β-Si3N4(0001) slab terminated by 6.0 NH2 and 6.0 NH per square nanometer of surface, surface N atom (bonded to H and Si, and to Ti of the adsorbate; donating an H bond to N; 0.1 Å above the adsorbate-free surface's top heavy atom) beside the adsorbed product of the step N-H* + Ti(OiPr)4 → N-Ti(OiPr)3* + iPrOH, surface coverage 0.67 nm⁻² by PBEsol ΔSCF on r²SCAN+rVV10 geometries (remark: its lab check passed, but had no case like this; the product may have lower forms) → N 1s binding energy (referenced to the vacuum level of the adsorbate-free surface, calibrated to one measured line) 400.89 eV, N 1s relative binding energy (substrate line set to zero) 0.33 eV
(101) face of alpha-cristobalite SiO2 carrying 4.9 hydroxyls per square nanometre as single silanols, N atom (in Cl3H2MoN; bonded to 2 H and Mo) of the adsorbed product of the step O-MoCl4* + NH3 → O-MoCl3(NH2)* + HCl (earlier: MoCl5 binds at O-H and loses Cl as HCl), surface coverage 0.61 nm⁻² by r²SCAN ΔSCF on r²SCAN+rVV10 geometries (remark: its lab check passed, but had no case like this; the product may have lower forms) → N 1s binding energy (referenced to the vacuum level of the adsorbate-free surface, calibrated to one measured line) 404.45 eV